* CdMg$_{2}$ZnO$_{4}$ [#6]: PBEsol+D3 m$_{h}$* (harmonic average over directions) 1.029 m_0
* ZrGeO$_{4}$ [#13]: r2SCAN+D3(BJ)-ATM (remark: doubtful) m$_{h}$* (harmonic average over directions) 2.383 m_0
* marcasite FeS$_{2}$, -0.8% uniaxial strain along [001]: r²SCAN m$_{h}$* (harmonic average over directions) 0.789 m_0, energy difference ΔE with respect to the unstrained lattice 0.894 meV per atom, tension-positive uniaxial stress -2.251 GPa
* AgCd2GaS4 [Pmn21]: r²SCAN m$_{h}$* (harmonic average over directions) 0.520 m_0